Computed values

Formula  System  Method  Remark  Result
single Sn_Si substitution 2.7 Å below the Si-terminated (10-11) surface of hexagonal MoSi₂  -  r2SCAN+rVV10 on rescaled rev-vdW-DF2 geometries  the same calculation in rev-vdW-DF2 missed its lab check on pure metals  substitution energy referenced to solid α-Sn and solid Si 1.94 eV; segregation energy E_seg with respect to the same type of site at a depth of 4.5 Å (negative if this site is favoured) -0.17 eV
S in place of one Ru atom 4.2 Å below the Al/Ru-terminated RuAl(110) surface  -  rev-vdW-DF2  this method missed its lab check on pure metals  E_f(S_Ru) referenced to H₂S(g) − H₂(g) and solid Ru 1.23 eV
C substituting for one Al atom at a depth of 5.7 Å in Al-terminated NiAl(100)  C shifts off the site during geometry optimization  RPBE on rescaled rev-vdW-DF2 geometries  the same calculation in rev-vdW-DF2 missed its lab check on pure metals; the clean slab may be magnetic; a host atom moved far off its site; metastable, as a structure with a displaced host atom lies lower  substitutional defect formation energy (μ_C from gaseous CH₄ minus 2 H₂, μ_Al from bulk solid Al) 5.50 eV